Calculated properties

compound; space group; system; theory; remark; result; observed
Co4Fe3Ni; P-4m2, tetragonal; -; r2SCAN; -; net magnetic moment 1.99 μB per atom; -
NbCu3; Fm-3m, cubic; -; r2SCAN; -; bulk modulus 176 GPa; -
I2Br; C2, monoclinic; +1% strain along the [100] axis, no transverse cell relaxation; r²SCAN+D3(BJ); -; "mean distance to the nearest neighbour 2.758 Å; shortest distance from I to its first shell of neighbours 2.714 Å; longest distance from I to its first shell of neighbours 2.884 Å"; -
half-Heusler TiPtSn; F-43m, cubic; -; r2SCAN; -; formation energy -0.94 eV per atom; -
Cu2CdSiSe2Te2; Fmm2, orthorhombic; under biaxial strain of -2.25% in the (100) plane; HSE06; -; "lattice constant a 8.537 Å; lattice constant b 8.310 Å; lattice constant c 11.16 Å; density 5.711 g/cm³; mean distance to the nearest neighbour 2.437 Å; shortest distance from Cu to its first shell of neighbours 2.432 Å"; -
Sr3N2; C2/m, monoclinic; -1.5% [100] uniaxial strain; r2SCAN; -; mean electron effective mass 0.26 electron masses; -
Cd5S2Se2Te; P1, triclinic; Cm ordering, 47% unlike pairs; HSE06; -; density of states within about 0.4 eV of the Fermi level 0.056 states/eV per atom; -
Nb7Pt; I4/mmm, tetragonal; -; PET-OMat-S (machine-learned potential); -; formation energy -0.19 eV per atom; -
Pd7Cu; Fmmm, orthorhombic; -; GFN1-xTB (tight binding); -; "shear modulus (Hill average) 19.52 GPa; Young's modulus (Hill average) 55.94 GPa; Poisson's ratio (Hill average) 0.433; longitudinal speed of sound in a polycrystal 3.902 km/s; transverse speed of sound in a polycrystal 1.343 km/s; elastic Debye temperature 182.3 K"; -
K2NaLaF6; P4/mcc; -; PBEsol; -; formation energy -3.20 eV per atom; -
Pt5Cu; P4/mmm, tetragonal; -; OFR2; -; volume 14.5 Å³ per atom; -
GeSiO3; P2/c, monoclinic; -; r2SCAN; without LO-TO splitting; highest zone-center phonon frequency 1194 cm⁻¹; -
Li2PbGeS3Se; Cc, monoclinic; -; N12-SX; -; calculated band gap 2.99 eV; -
CaAuBi; P63mc, hexagonal; under biaxial strain of -1.5% in the (0001) plane; PET-MAD-S 1.6 (machine-learned potential); -; "energy relative to the unstrained cell 4.837 meV/atom; mean in-plane stress, positive in tension -2.004 GPa"; -
wurtz-stannite Ag2CdGeS4; -; -; PBE0; -; "calculated smallest direct gap 2.475 eV; median energy of the optical transitions 7.503 eV"; Ag2CdGeS4 (orthorhombic, Pna2_1, Pna21): band gap 2.32 eV
ScPdGa; P63/mmc, hexagonal; -; PBEsol; -; formation energy -0.87 eV per atom; -